Calculations on the coincidence interface of Ru(0001) with Ta-terminated WC-type TaN(0001) (periodic interface cell with 16:13 surface cells, 13.9° between the lattices, TaN strain 2.2% × 2.2%) with r²SCAN (remark: not checked against measurements; an idealized interface) yield a work of cleaving inside the Ru, leaving its interfacial layer attached of 4.87 J/m². With GGA-PBEsol, we obtain for the coincidence interface of Ru(0001) with Al-terminated α-Al2O3(0001) (periodic interface cell with 3:1 surface cells, 30° between the lattices, Al2O3 strain -1.6% × -1.6%) (remark: not checked against measurements; an idealized interface; its electronic or magnetic state is unsure) a work of cleaving inside the Ru, leaving its interfacial layer attached of 6.54 J/m². With r2SCAN+rVV10, we obtain for the coincidence interface of Ru(0001) with β-Si3N4(0001) (periodic interface cell with 25:3 surface cells, 30° between the lattices, Si3N4 strain 2.6% × 2.6%) (remark: not checked against measurements; an idealized interface) a work of cleaving inside the Ru, leaving its interfacial layer attached of 5.89 J/m². Calculations on the coincidence interface of Ru(0001) with N-terminated TiN(111) (periodic interface cell with 16:13 surface cells, 13.9° between the lattices, TiN strain 0.3% × 0.3%) with r²SCAN (remark: not checked against measurements; an idealized interface) yield a work of cleaving inside the Ru, leaving its interfacial layer attached of 5.77 J/m².